Simulation summary

formula & symmetry & case & functional & result \\
\hline
trigonal Pb2SrTe3 & P-3m1 & - & DFT (LDA) & heat of formation -0.8 eV atom⁻¹ \\
monoclinic Al2PtCo & P21 & +1.5% uniaxial strain along [100], other dimensions held & DFT-PBEsol & computed bandgap 0.0 eV \\
Zr2TiCN2 & P3m1 & - & PET-OMAD-S (machine-learned potential) & G_VRH 154.7 GPa; Hill-averaged Young's modulus 380.9 GPa; elastic stiffness c11 425.1 GPa; elastic stiffness c12 124.6 GPa; elastic stiffness c13 153.9 GPa; elastic stiffness c33 409.9 GPa \\
monoclinic Sn4Ge2S3Te3 & P2/m & at 6 GPa & DFT-PBEsol & computed bandgap 0.0 eV \\
orthorhombic Ni5PtFeMn & Amm2 & on the lattice of MnFeCoNi5 & MACE-MPA-0 (machine-learned potential) & G_VRH 123.6 GPa; Hill-averaged Young's modulus 323.5 GPa; Hill-averaged Poisson ratio 0.308; polycrystalline P-wave velocity 6.366 km/s; shear sound speed (polycrystalline) 3.352 km/s; Debye temperature (elastic) 497.2 K \\
orthorhombic Pd3CaGe & Imma & on the lattice of BaPd3Ge & hybrid DFT (HSE06) & DOS near EF (about ±0.2 eV) 0.359 states/eV per atom \\
tetragonal iron mononitride & I4/mmm & - & DFT (r2SCAN) & DOS near EF (about ±0.4 eV) 0.769 states/eV per atom; G_VRH 72.55 GPa; Hill-averaged Young's modulus 193.7 GPa; largest atomic spin magnetic moment 3.240 μB; Hill-averaged Poisson ratio 0.335; polycrystalline P-wave velocity 6.699 km/s \\
Co5Pd & P-3m1 & - & MACE-MPA-0 (machine-learned potential) & elastic stiffness c44 81.29 GPa; Hill-averaged Poisson ratio 0.284; polycrystalline P-wave velocity 5.768 km/s; shear sound speed (polycrystalline) 3.168 km/s; Debye temperature (elastic) 461.5 K \\